crystal, symmetry, theory, calculated band gap [eV]
K2PbSnCl6, "R3, no. 146", HISS, 3.98
AuGaSe2, "P42/m, no. 84", SCAN0, 4.25